Calculated properties

* stannite Cu2CdSiTe4 (I-42m, No. 121), (1 1 0) facet, terminated by a half layer of Cu, with Te beneath, from the bulk band edges: r2SCAN+rVV10 ionization energy 5.03 eV
* enargite-type Cu3SbS4, H(i), at the allowed chemical potentials that minimize its formation energy: r2SCAN with HSE06 band edges (remark: further charges may be stable) energy of defect formation with the Fermi level at the gap centre 1.35 eV